Simulation summary

r²SCAN+rVV10 gives Lu/Ta co-doped orthorhombic Pbcn HfO₂ with 12.5% Lu and 12.5% Ta on the cation sites (stress-free, Hf₂₄Lu₄Ta₄O₆₄ SQS supercell, one configuration) an effective coordination of Lu atoms of 5.8, an average bond length of Lu of 2.182 Å, an effective coordination of Hf atoms of 5.8, an average bond length of Hf of 2.080 Å, an effective coordination of Ta atoms of 5.7 and an average bond length of Ta of 1.983 Å.
r²SCAN+rVV10 gives Lu/Ta-codoped ZrO₂ in the antipolar Pbca phase, 12.5 cation% Lu and 12.5 cation% Ta (stress-free, Zr₂₄Lu₄Ta₄O₆₄ SQS supercell, one configuration) an effective coordination of Lu atoms of 6.8, an average bond length of Lu of 2.229 Å, an effective coordination of Zr atoms of 6.8, an average bond length of Zr of 2.148 Å, an effective coordination of Ta atoms of 6.7 and an average bond length of Ta of 2.048 Å.
r²SCAN+rVV10 predicts that lutetium-doped tetragonal Hf₀.₅Zr₀.₅O₂ (space group P42/nmc) with Lu on 6.25% of its cation sites and compensating vacancies on 1.56% of its O sites (stress-free, Hf₁₅Zr₁₅Lu₂O₆₃ SQS supercell, one configuration) has an effective coordination of Lu atoms of 7.6, an average bond length of Lu of 2.280 Å, an effective coordination of Hf atoms of 6.6, an average bond length of Hf of 2.139 Å, an effective coordination of Zr atoms of 6.9 and an average bond length of Zr of 2.161 Å.
r²SCAN+rVV10 gives lutetium-doped tetragonal ZrO₂ (space group P42/nmc) with Lu on 6.25% of its cation sites and compensating vacancies on 1.56% of its O sites (on a (111) polar-phase template at +2% epitaxial strain, in its own energetically favored orientation, one Zr₃₀Lu₂O₆₃ quasirandom configuration) (remark: the tetragonal cell is distorted, and is tetragonal only on average) an effective coordination of Lu atoms of 7.3, an average bond length of Lu of 2.289 Å, an effective coordination of Zr atoms of 6.4, an average bond length of Zr of 2.148 Å, an effective coordination of O atoms of 3.3 and an average bond length of O of 2.155 Å.